Calculated properties

Na3YBi2S6 [C2/m] by r2SCAN => mean electron mass 0.60 m_e
La₂ScAl [P2₁/m] by r2SCAN => unscreened plasma energy of free electrons 2.18 eV, least unscreened plasma energy over polarisations 1.86 eV, lowest plasmon 12.07 eV, plasmonic quality −ε1/ε2 at 633 nm 0.17, sunlight absorbed by an opaque piece 39 %, daylight through a 10 nm film 21 %